DFT results

a single Cr adatom on Cu(110) was studied in r2SCAN+rVV10, where its d_min(adatom–Cu) at the saddle point of the lowest-energy hopping path equals 2.43 Å, its adatom z coordinate at the saddle point of the easiest hop, with the clean surface's topmost atom at z = 0 equals 1.34 Å, its net Bader charge at the saddle point of the lowest-energy hopping path equals 0.56 e and its absolute Hirshfeld spin moment of the adatom at the saddle point of the easiest hop equals 4.40 μB.